First-principles data

According to rev-vdW-DF2, Si3H8* → SiH3SiH2SiH2* + H* on Ni/Si-terminated NiSi(111) with 1.9 Cp/nm² preadsorbed (surface cell area 1.54 nm²) (remark: this method missed its lab check on clean surfaces' barriers; getting through the layer probably has a higher barrier; the clean surface's cell may differ in width) has a transition-state energy relative to that on the clean surface, both referenced to the gas phase of 0.17 eV.

At the DD-PBE0 on HSE06 geometries level, nickel on the silicon site in 3C-carborundum (space group F-43m) (3C polytype, charge -1, spin 3/2, about Td symmetry, nucleus: Si with 4 C at 1.85 to 1.90 Å, 3.07 Å from the atom with the most spin, mean of 12 alike) shows a Voronoi atomic spin population ρ of 0.017 electrons.

According to HSE06 on r²SCAN geometries, an In atom (bonded to 6 O at 2.07 to 2.31 Å) in amorphous ternary oxide containing indium and zinc in a mole ratio of 2 to 1 (quenched, defect-free, sample ID 5) (remark: such values missed their lab check, which had only other elements; a learned potential made the glass) has a QCC C_Q for In-115 of -166 MHz.

At the DFT (r2SCAN) level, an In atom (bonded to 5 O and 1 H; to 6 O without the defect; 2.19 Å from the defect) at an O vacancy holding two H (charge 0; as two H on metals; the missing O was bonded to 1 Ga and 3 Zn; nearest metals Zn at 1.9 Å, Zn at 2.0 Å, Zn at 2.5 Å, Ga at 3.2 Å and Zn at 3.3 Å) in amorphous InGaZnO_x (In/Ga/Zn molar ratio 2/1/3) (remark: not checked against measurements; a learned potential made the glass; with the core hole its sign may differ) shows an In 1s XPS binding energy shift (initial-state approximation) referenced to the mean of all In sites in the defect-free film of -0.12 eV and an initial-state In 1s core-level binding energy shift relative to the same atom in the defect-free structure of 0.12 eV.